{"formula": "oxidative attack of aqueous ClO⁻ on the Ge–Si bond of the GeH2(OH)–SiH3 cluster model of SiGe", "case": "1 M etchant, 3 extra explicit solvent waters, competing path to the lowest found, oxidation in multiple steps", "xc": "r2SCAN-D4/SMD//B3LYP-D4", "remark": "this method missed its lab check; only the oxidant's O transfer was searched, and its Cl transfer may be much faster; ωB97M-V's barriers for Ge and SiGe are far above those from measured etch rates", "Gibbs energy barrier at 25 °C (largest rise from the reactants or any minimum reached first) [kJ/mol]": 35.2}
{"formula": "pristine (-111) facet of m-ZrO2", "case": "O atom (bonded to H and O, and to Zr of the surface; donating an H bond to O) of intact adsorbed H2O2, at a coverage of 0.75/nm²", "xc": "r2SCAN on r2SCAN+rVV10 geometries", "remark": "at best metastable, as a reacted form is lower; less sure, as electrons probably drifted into a level that the hole pulls down", "Bader charge of O (with the core hole, counting its charge) [e]": -0.44, "adsorbate's gain of Bader electrons with the core hole (which overstates the charge transfer)": 0.30}
{"formula": "AlN(10-10), with one F on each top Al and one H on each top N", "case": "surface Al atom (bonded to F and 3 N, and to N of the adsorbate; 1.2 Å below the adsorbate-free surface's top heavy atom) beside intact adsorbed Hf(NMe2)4, at a coverage of 1.08/nm²", "xc": "PBEsol ΔSCF on r2SCAN+rVV10 geometries", "remark": "its lab check passed, but had no case like this", "core-level Al 2p3/2 binding-energy shift (relative to the substrate's own line) [eV]": 0.67}
{"formula": "Mo segregant at the Ti-terminated Cu(111)/TiN(111) coincidence interface", "case": "Γ = 1/0.66 atoms/nm², 4:3 interface supercell, twisted by 30°, TiN lattice strained -2.4% and -2.4%", "xc": "RPBE", "remark": "not checked against measurements; an idealized interface, with no sites tried inside the TiN", "segregation energy from a substitutional site in bulk Cu (negative if bound) (most stable site) [eV]": -0.91}
{"formula": "a-InZnO (In:Zn = 1:5)", "case": "Zn atom (bonded to 4 O at 1.93 to 2.04 Å) (the lower in coupling of 2 such), defect-free quenched configuration #6", "xc": "HSE06 on r2SCAN geometries", "remark": "such values missed their lab check; a learned potential made the glass", "quadrupole coupling C_Q of ⁶⁷Zn [MHz]": -21.3}
{"formula": "one Na atom adsorbed on bare NiSi(010) (Pnma, b < a and b < c)", "xc": "transition-state theory on RPBE with r2SCAN+rVV10's prefactor", "remark": "the same calculation in r2SCAN+rVV10 missed its lab check on barriers; the thin slab distorts; the surface is metastable, as it has a lower form; only a scale, as the barrier is under 3 kT", "rate per path of hopping in the easiest direction (400 °C) [s⁻¹]": 1.2e+11}
{"formula": "gaseous NbF5(OMe2)", "case": "name: (dimethyl ether)pentafluoroniobium", "xc": "binary-encounter-Bethe (BEB) theory on Hartree-Fock orbitals with an ωB97M-V threshold", "remark": "not checked against measurements", "electron-impact ionization rate coefficient (Maxwellian electrons, kT = 2 eV) [m³/s]": 4.4e-17, "electron-impact ionization rate coefficient (Maxwellian electrons, kT = 3 eV) [m³/s]": 6.3e-16, "electron-impact ionization rate coefficient (Maxwellian electrons, kT = 5 eV) [m³/s]": 7e-15, "electron-impact ionization rate coefficient (Maxwellian electrons, kT = 10 eV) [m³/s]": 5.7e-14}
{"formula": "hydroxylated wurtzite ZnO(10-10), with 3.0 terminal OH, 3.0 bridging OH and 3.0 H2O per nm²", "case": "reaction O-H* + MoO2Cl2 → O-MoO2Cl* + HCl (first ligand exchange), lateral cell size 1.34 nm²", "xc": "transition-state theory on rev-vdW-DF2//r2SCAN+rVV10", "remark": "r2SCAN+rVV10 missed its lab check on barriers; other bonds change too; the products lie above the transition state", "log10 of the rate constant of crossing the barrier in s⁻¹ (from the adsorbed state, 100 °C)": 7.1, "log10 of the rate constant of crossing the barrier in s⁻¹ (from the adsorbed state, 200 °C)": 8.5, "log10 of the rate constant of crossing the barrier in s⁻¹ (from the adsorbed state, 300 °C)": 9.3, "log10 of the rate constant of crossing the barrier in s⁻¹ (from the adsorbed state, 400 °C)": 9.9}
{"formula": "low-density a-InGaZnO4 model with ρ = 5.53 g·cm⁻³", "case": "O atom (of a hydroxyl; neighbours Ga at 2.01 Å (which has 5 O), Zn at 2.02 Å (5 O), Ga at 2.21 Å (5 O); H at 0.976 Å; 0.98 Å from the defect) at two interstitial H from a split H2 (charge 0; as one H on metal and a hydroxyl; the metals nearest to either H are Zn at 1.6 Å, Ga at 2.4 Å, Zn at 2.5 Å, Ga at 2.6 Å and Zn at 2.7 Å)", "xc": "r²SCAN", "remark": "such values missed their lab check; a learned potential made the glass", "quadrupole coupling C_Q of ¹⁷O [MHz]": -5.23, "field-gradient asymmetry η": 0.58}
{"formula": "the reaction CoCp2* → Co(cyclo[CCHCHCHCH])(Cp)* + H* on Co/Si-terminated CoSi(100) precovered with 6.4 Cl per nm²", "case": "1.56 nm² cell", "xc": "optB88-vdW//rev-vdW-DF2", "remark": "the same calculation in rev-vdW-DF2 missed its lab check on clean surfaces' barriers; any barrier to entering the layer is left out", "energy of the transition state relative to the gas-phase reactant [eV]": -1.53}
{"formula": "Si2N2O", "case": "recoiling N atom, sinoite structure, axes c < b < a, bonded to 3 Si, 200-atom cell at 0 K, kicked about 3° off the line of one of its bonds, away from that neighbour, 60° from pointing at a bonded neighbour, 14° from the c axis, on a line that passes 1.1 Å from the N atom 2.5 Å ahead, one trajectory after a recoil of 15.7 eV", "xc": "r2SCAN molecular dynamics", "potential energy over the perfect crystal's (at 2.29 fs) [eV]": 1.57, "potential energy over the perfect crystal's (at 3.83 fs) [eV]": 3.38, "potential energy over the perfect crystal's (at 5.42 fs) [eV]": 5.15, "potential energy over the perfect crystal's (at 8.02 fs) [eV]": 7.35, "potential energy over the perfect crystal's (at 12.06 fs) [eV]": 9.89, "potential energy over the perfect crystal's (at 17.18 fs) [eV]": 11.49}
{"formula": "otherwise H-covered Si(001)-2×1", "case": "reaction Si2Cl6(g) → Si2Cl5* + Cl* (dissociative adsorption) at neighbouring atoms of two dimers in one row (bare Si and bare Si), 2.36 nm² cell", "xc": "rev-vdW-DF2//r2SCAN+rVV10", "remark": "not checked against measurements", "adsorption energy before reaction (negative if bound) [eV]": -0.55, "reaction energy (from the separated reactants to the product) [eV]": -2.78}